Computed values

r²SCAN+rVV10 run on OH-terminated α-cristobalite SiO₂(101) bearing 4.9 single Si–OH groups per square nanometer, C atom (in C4H11NSi; bonded to 2 H and N) of the adsorbed product of the step O-SiMe2(NMe2)* + H → O-SiMe2(NMeCH2)* + H2 (earlier: SiMe2(NMe2)2 binds at O-H and loses NMe2 as HNMe2), coverage 0.61 per nm² (remark: the product may have lower forms) finished: d_C-H = 1.08 angstrom, d_C-N = 1.40 angstrom, height along the surface normal, measured from the adsorbate-free slab's topmost heavy atom = 2.7 angstrom